When monoclinic Ba$_{2}$La$_{2}$O$_{2}$S$_{3}$ (space group C2/m) (on the lattice of Sr2La2O2S3) is calculated with HSE, the calculated bandgap energy is 3.21 eV.